{"compound": "HfFe3Ge2", "space_group": "P63/mmc", "method": "DFT (r2SCAN)", "d_NN(Fe–Ge) [angstrom]": 2.38, "shortest Fe–Fe bond length [angstrom]": 2.49, "d_NN(Hf–Ge) [angstrom]": 2.80}
{"compound": "AsSeS", "space_group": "C2/m", "method": "r2SCAN+rVV10", "effective electron mass at 7° to the a direction [mₑ]": 0.17, "effective mass of electrons at an angle of 7° to the normal of the ab plane [mₑ]": 0.77, "electron effective mass along b [mₑ]": 1.5}